{"compound": "orthorhombic BaNd2O10Ti3", "space_group": "Cmcm", "method": "r2SCAN", "E(VB) − E(VB−1) [eV]": 0.04}
{"compound": "orthorhombic MnS4Sn2", "space_group": "Imma", "system": "119Sn Mössbauer spectrum", "method": "r2SCAN", "average Mössbauer isomer shift (IS) referenced to CaSnO3 or SnO2 [mm/s]": 2.81}
{"compound": "triclinic Br2Cl6CsPu", "space_group": "P-1", "method": "r2SCAN+U", "nearest-neighbour spacing d(Br–Br) [Å]": 2.34, "shortest Pu–Cl distance [Å]": 2.51, "shortest Cs–Cl distance [Å]": 3.51}
{"compound": "hexagonal Tb5Tl3", "space_group": "P63/mcm", "method": "r2SCAN", "ε″ (interband, 0.5 eV)": 48, "ε″ (interband, 0.75 eV)": 31, "ε″ (interband, 1 eV)": 22, "ε″ (interband, 1.25 eV)": 20, "ε″ (interband, 1.5 eV)": 23, "ε″ (interband, 2 eV)": 20}
{"compound": "BaCaTe2", "space_group": "P63/mmc", "method": "HSE06", "computed E_g^dir [eV]": 2.86, "computed band gap including spin-orbit coupling [eV]": 1.88, "computed direct band gap with SOC [eV]": 2.70}
{"compound": "monoclinic BaCF", "space_group": "C2/m", "method": "r2SCAN", "B/G ratio": 3.59, "v_l [km/s]": 3.89, "sound velocity v_T (shear mode) [km/s]": 1.75, "average sound velocity [km/s]": 1.98, "θ_D [K]": 212, "amorphous limit of the lattice thermal conductivity [W/(m K)]": 0.53}
{"compound": "triclinic C10H10OS", "space_group": "P-1", "method": "r2SCAN+rVV10", "C 2p orbital occupancy per atom": 2.9, "VBM-referenced center of mass of the occupied C 2p partial DOS [eV]": -4.61, "H 1s orbital occupancy per atom": 0.7, "VBM-referenced center of mass of the occupied H 1s partial DOS [eV]": -5.79, "O 2p orbital occupancy per atom": 4.1, "VBM-referenced center of mass of the occupied O 2p partial DOS [eV]": -4.60}
{"compound": "trigonal Ca3SSe2", "space_group": "P-3m1", "method": "r2SCAN+rVV10", "heat of formation [eV/atom]": -2.38}
{"compound": "orthorhombic Ga3Sr2", "space_group": "Cmcm", "method": "r2SCAN", "remark": "metallic, and in good metals electrons carry most of the heat", "B/G ratio": 1.43, "v_l [km/s]": 4.08, "sound velocity v_T (shear mode) [km/s]": 2.46, "average sound velocity [km/s]": 2.72, "θ_D [K]": 267, "amorphous limit of the lattice thermal conductivity [W/(m K)]": 0.54}
{"compound": "monoclinic As4Ba3Ca2", "space_group": "C2/m", "method": "r2SCAN+rVV10", "intensity reflection coefficient at 450 nm [%]": 36, "intensity reflection coefficient at 550 nm [%]": 35, "intensity reflection coefficient at 633 nm [%]": 33, "intensity reflection coefficient at 650 nm [%]": 32}
{"compound": "rhombohedral I12RuTb7", "space_group": "R-3", "method": "r2SCAN+rVV10", "principal component of the electric field gradient at the ruthenium site [×10²¹ V/m²]": 12.2, "EFG asymmetry parameter η at the Ru site": 0.00, "magnitude of C_Q(Ru) [MHz]": 136, "highest NQR transition frequency for Ru [MHz]": 40.7}
{"compound": "NaU2O2Br6", "space_group": "Immm", "method": "r2SCAN+rVV10", "highest spin moment in any atom-centred sphere [Bohr magnetons]": 1.27}
{"compound": "monoclinic La3NOS2", "space_group": "C2/m", "method": "r2SCAN", "elastic modulus c11 [GPa]": 123, "elastic modulus c12 [GPa]": 44.3, "elastic modulus c13 [GPa]": 38.5, "elastic modulus c22 [GPa]": 143, "elastic modulus c23 [GPa]": 59.0, "elastic modulus c33 [GPa]": 120}
{"compound": "hexagonal CsGdO2", "space_group": "P63/mmc", "method": "r2SCAN", "effective mass of electrons in the (001) plane [mₑ]": 0.43, "electron effective mass m_e* along the c direction [mₑ]": 0.77}
{"compound": "rhombohedral Ba4Mn3O12Y", "space_group": "R-3m", "method": "r2SCAN+U", "avg. Bader charge (Ba) [e]": 1.61, "avg. Bader charge (Y) [e]": 2.19, "avg. Bader charge (Mn) [e]": 1.97, "avg. Bader charge (O) [e]": -1.21}
{"compound": "fluoborite (BF3Mg3O3)", "method": "r2SCAN", "average Bader volume per Mg atom [Å^3]": 4.5, "average Bader volume per B atom [Å^3]": 1.5, "average Bader volume per O atom [Å^3]": 14.2, "average Bader volume per F atom [Å^3]": 14.5}